Computed values

At the r²SCAN level, Ni substituting for Al at the Σ5 (210)[001] symmetric tilt grain boundary in NiAl with the CsCl structure (substituting on the most open Al site, one antisite atom per 0.73 nm²) (remark: not checked against measurements) shows a segregation energy E$_{seg}$ (zero: solute substituting in bulk NiAl, negative: bound) of -0.16 eV.